First-principles data

Formula & Symmetry & Functional & Remark & E$_f$ [eV atom⁻¹] \\
\hline
TaTiHfNb3Si4 & Pm & PBEsol & - & -0.80 \\
MnCo$_2$Pt & P4/mmm, No. 123 & HSE06 & - & -0.48 \\
AgCdI$_3$ & C2/m, No. 12 & PET-OMAD-S (machine-learned potential) & - & -0.53 \\
YInGaAlP$_4$ & Pm, No. 6 & PET-OMAD-S (machine-learned potential) & - & -0.49 \\
NiCu$_3$ & Cmmm, No. 65 & TM & - & 0.01 \\
Hg$_2$Zn$_3$S$_5$ & R3m, No. 160 & MS0 & doubtful: it includes the strain energy of another functional's geometry & -0.51 \\
Sr$_2$SnSiGe & Pm, No. 6 & r2SCAN & - & -0.58 \\
MnAlSi & I4/mmm & optB86b-vdW & - & -0.29 \\